Simulation summary

Crystal  System  Theory  Remark  E_elec(products) − E_elec(reactants) [eV]  Gibbs free energy of reaction at 200 °C and 1 bar partial pressure of each gas [eV]  Gibbs free energy of reaction at 300 °C and 1 bar partial pressure of each gas [eV]  Gibbs free energy of reaction at 400 °C and 1 bar partial pressure of each gas [eV]
reaction Co(tmeda)Cl2(g) + SiCl4(g) + 3 H2(g) → CoSi(s) + tmeda(g) + 6 HCl(g)  tmeda: tetramethylethylenediamine  RPBE//rev-vdW-DF2  this method missed its lab check, putting depositions too far uphill  2.14  0.59  0.29  -0.01
reaction Ir(CH2CHCH2)3(g) + 3/2 H2(g) → Ir(s) + 3 CH3CHCH2(g)  -  r²SCAN+rVV10//rev-vdW-DF2  this method missed its lab check, putting depositions too far uphill  -2.32  -3.01  -3.20  -3.37
reaction RhCp(CO)2(g) + 19/4 H2O2(g) → Rh(s) + 3/4 CpH(g) + 13/4 CO2(g) + 5 H2O(g)  -  optB88-vdW//rev-vdW-DF2  this method missed its lab check, putting depositions too far uphill  -15.54  -17.52  -17.92  -18.30
the reaction MoO2Cl2(g) + 5 SiH2I2(g) → MoSi2(s) + SiCl2(g) + 2 SiO(g) + 5 H2(g) + 5 I2(g)  -  RPBE//rev-vdW-DF2  this method missed its lab check, putting depositions too far uphill  8.47  4.33  3.55  2.76